Relaxed structures from a DFT study of Mo((CH3)3CN)2Cl2 adsorbed on Mo(110) precovered with 24.0 B per nm²

They can include metastable forms and reference structures, such as a clean host or a free molecule. Learned potentials proposed many of the starting structures, and made any amorphous part.

A slab (B42C8Cl2H18Mo101N2), relaxed in rev-vdW-DF2 with the first 50 atoms held:
173
Lattice="13.6343 0 0 -4.5448 12.8545 0 0 0 30" pbc="T T F"
Mo 0 0 6
Mo 2.727 0 6
Mo 5.454 0 6
Mo 8.181 0 6
Mo 10.907 0 6
Mo -0.909 2.571 6
Mo 1.818 2.571 6
Mo 4.545 2.571 6
Mo 7.272 2.571 6
Mo 9.998 2.571 6
Mo -1.818 5.142 6
Mo 0.909 5.142 6
Mo 3.636 5.142 6
Mo 6.363 5.142 6
Mo 9.089 5.142 6
Mo -2.727 7.713 6
Mo 0 7.713 6
Mo 2.727 7.713 6
Mo 5.454 7.713 6
Mo 8.181 7.713 6
Mo -3.636 10.284 6
Mo -0.909 10.284 6
Mo 1.818 10.284 6
Mo 4.545 10.284 6
Mo 7.272 10.284 6
Mo 0.909 1.286 8.226
Mo 3.636 1.286 8.226
Mo 6.363 1.286 8.226
Mo 9.089 1.286 8.226
Mo 11.816 1.286 8.226
Mo 0 3.856 8.226
Mo 2.727 3.856 8.226
Mo 5.454 3.856 8.226
Mo 8.181 3.856 8.226
Mo 10.907 3.856 8.226
Mo -0.909 6.427 8.226
Mo 1.818 6.427 8.226
Mo 4.545 6.427 8.226
Mo 7.272 6.427 8.226
Mo 9.999 6.427 8.226
Mo -1.818 8.998 8.226
Mo 0.909 8.998 8.226
Mo 3.636 8.998 8.226
Mo 6.363 8.998 8.226
Mo 9.089 8.998 8.226
Mo -2.727 11.569 8.226
Mo 0 11.569 8.226
Mo 2.727 11.569 8.226
Mo 5.454 11.569 8.226
Mo 8.181 11.569 8.226
Mo 8.24 0.031 10.259
Mo 9.031 5.116 10.322
Mo 5.426 0.017 10.45
Mo 12.691 2.537 10.418
Mo 7.202 2.571 10.394
Mo 10.039 2.566 10.367
Mo 11.819 5.119 10.364
Mo -2.695 7.804 10.366
Mo 1.785 10.186 10.394
Mo 0.015 0.013 10.507
Mo 2.774 0.033 10.471
Mo 1.822 2.585 10.496
Mo 4.537 2.571 10.503
Mo 0.879 5.131 10.481
Mo 3.644 5.128 10.468
Mo 6.361 5.164 10.462
Mo -0.028 7.674 10.488
Mo 2.724 7.676 10.521
Mo 5.473 7.738 10.513
Mo 8.143 7.767 10.471
Mo 4.615 10.201 10.506
Mo -3.645 10.338 10.533
Mo -0.899 10.318 10.516
Mo 6.402 12.798 10.498
Mo 7.296 10.293 10.63
Mo 2.894 11.612 12.184
Mo 10.008 6.449 12.26
Mo 9.078 1.309 12.418
Mo 8.155 3.7 12.524
Mo -0.278 3.763 12.626
Mo 10.687 3.957 12.642
Mo 6.498 1.147 12.749
Mo 0.974 1.468 12.672
Mo 5.43 3.846 12.732
Mo 1.851 6.34 12.75
Mo -1.055 6.355 12.733
Mo 4.621 6.473 12.672
Mo 11.824 1.196 12.778
Mo 2.646 3.928 12.768
Mo 7.423 6.339 12.765
Mo 0.774 8.761 12.772
Mo 0.247 11.46 12.828
Mo -2.587 11.89 12.752
Mo 3.756 1.362 12.865
Mo 9.111 8.892 12.944
Mo -1.942 9.275 12.855
Mo 8.346 11.641 12.939
Mo 6.394 8.969 12.989
Mo 3.424 9.057 12.99
Mo 5.475 11.506 13.069
B 1.929 10.465 13.867
B 9.01 5.222 14.05
B 3.714 12.716 13.986
B 10.244 2.247 14.096
B 10.94 7.482 14.079
B 6.913 2.865 14.201
B 9.907 0.606 14.276
B 9.258 6.945 14.302
B -1.369 10.873 14.313
B 3.51 10.988 14.286
B 2.07 12.149 14.309
B 11.739 3.013 14.358
B 7.337 4.492 14.418
B -1.625 4.751 14.443
B 4.234 4.924 14.409
B 0.207 5.11 14.398
B 10.648 5.779 14.396
B 6.175 7.17 14.405
B -0.982 7.934 14.374
B 4.787 8.075 14.416
B -3.51 10.487 14.395
B 5.181 0.342 14.457
B 2.206 0.61 14.505
B -0.441 2.111 14.477
B 5.383 2.139 14.499
B 2.414 2.347 14.486
B 0.982 3.228 14.472
B 4.003 3.153 14.495
B 5.954 5.452 14.477
B 0.373 6.838 14.467
B 3.346 7.118 14.523
B -0.95 12.52 14.467
B 1.857 7.735 14.649
B 7.806 7.95 14.634
B -0.413 9.608 14.597
B 4.929 9.878 14.639
B 6.74 12.536 14.659
B -3.771 12.369 14.788
B 12.998 0.44 14.935
B -0.502 3.7 15.097
B 4.766 6.458 15.106
Mo 7.656 10.472 15.091
B 0.451 8.367 15.218
N -3.777 11.068 15.71
N 7.419 12.665 15.946
H 9.516 1.357 16.461
Cl 7.892 8.223 16.491
Cl 5.337 10.046 16.465
H -1.002 10.994 16.726
H 11.536 2.555 16.828
H -1.787 9.383 16.797
H 4.769 12.494 16.899
H 2.3 0.165 17.059
C -3.169 11.045 17.128
C 11.351 0.416 17.23
C 9.823 0.573 17.164
C -1.784 10.4 17.212
H -0.588 1.815 17.424
H 0.578 0.204 17.47
C 11.951 1.801 17.507
C -3.038 12.496 17.609
H 8.525 10.388 17.947
H 9.797 9.149 17.956
C 9.594 10.219 18.084
H 9.468 0.875 18.162
H -1.524 10.322 18.28
H 6.737 11.352 18.287
C 7.115 12.372 18.433
H 11.683 2.097 18.532
H 8.184 12.332 18.655
H -2.778 12.503 18.678
H 9.853 10.488 19.118
H 6.608 12.788 19.316
